{"compound": "low-density a-InGaZnO4 (ρ = 5.24 g/cm³)", "system": "O atom (bonded to 2 In and 1 Zn; 3.60 Å from the defect) at an O vacancy (charge 0; the missing O was bonded to 2 In and 2 Zn; nearest metals In at 1.7 Å, Zn at 1.9 Å, In at 2.1 Å, Zn at 2.1 Å and Ga at 3.4 Å)", "method": "LAK on r²SCAN geometries", "remark": "such values missed their lab check; a learned potential made the glass", "quadrupole coupling C_Q of ¹⁷O [MHz]": 4.32}